1. BaZn2GeSi [No. 107]: r²SCAN interband ε_2 at 3 eV 20, interband ε_2 at 5 eV 6.7
2. Mg8PtSn2 [No. 71]: r²SCAN g(E_F) 0.28 per eV per atom
3. BaCaTe2 [Pmmn]: r2SCAN+rVV10 conduction-band effective mass along a 0.36 m0, conduction-band effective mass along b 0.40 m0, electron mass parallel to the c-axis 0.40 m0
4. Bi3CrSe6 [P21/m]: r2SCAN+rVV10 K_0 37 GPa
5. Sr2MgCu3Ga4 [No. 115]: r²SCAN R(450 nm) 45 %, R(550 nm) 74 %, R(633 nm) 75 %, R(650 nm) 75 %
6. LaIrSn [No. 62]: r²SCAN interband ε_2 at 3 eV 14, interband ε_2 at 5 eV 11
7. Co2FeV3(PO4)6 [No. 1]: r2SCAN+U 300 K effective density of valence-band states N_V 4.7e+20 per cm³, energy offset ΔE to the next same-spin valence band 0.12 eV, separation of the valence-band edges of the two spin channels 1.58 eV
8. C3H15Mo3N3S4 [No. 2]: HSE06 calculated E_g^dir 1.14 eV, calculated band gap in the presence of spin-orbit coupling 1.13 eV